Simulation summary

When La2Rh3AuSb4 (P-4m2) is calculated with r²SCAN, the N(E_F) with SOC is 0.39 per eV per atom.
We ran r2SCAN+U on FeGa2TeO8 (Cmmm) and found that its N(E_F) with SOC is 0.19 per eV per atom.
When NiPt12O16 (P-1) is calculated with r2SCAN+U, the N(E_F) with SOC is 0.33 per eV per atom.
When KBeTiTe3 (P21/m) is calculated with r2SCAN+rVV10, the N(E_F) with SOC is 0.11 per eV per atom.